Computed values

r²SCAN predicts that the sodium niobium selenide NaNbSe3 [R-3, No. 148] has a lowest zone-center optical phonon frequency (negative if imaginary) of 38.00 cm-1.